Computed values

C11b Cr<sub>2</sub>Al (space group I4/mmm, tetragonal), uniaxially strained by -2% along [100]; r2SCAN (remark: without LO-TO splitting); highest zone-center phonon 408 cm-1
CsAu2RhCl6 (space group R-3); r2SCAN (remark: without LO-TO splitting); highest zone-center phonon 316 cm-1
Hf1 Ni2 Sc3 (space group Fmm2, orthorhombic); HSE06 (remark: without LO-TO splitting); highest zone-center phonon 220 cm-1
Al1 H6 La1 (space group Fm-3m, cubic); PBEsol+SOC (remark: without LO-TO splitting); highest zone-center phonon 1865 cm-1
Ag1 F4 Sc1 (space group P4/mmm, tetragonal); r2SCAN+D3(BJ)-ATM (remark: without LO-TO splitting); highest zone-center phonon 468 cm-1
Ga1 In1 S3 (space group Cmc2<sub>1</sub>, orthorhombic), under biaxial strain of +1.5% in the (010) plane; HSE06+D3 (remark: without LO-TO splitting); highest zone-center phonon 384 cm-1
Cd3 S3 Te1 Zn1 (space group P3m1, trigonal); r2SCAN (remark: without LO-TO splitting); highest zone-center phonon 319 cm-1
Cs3 Nb1 Se1 Te3 (space group R3m, rhombohedral); PBEsol (remark: without LO-TO splitting); highest zone-center phonon 318 cm-1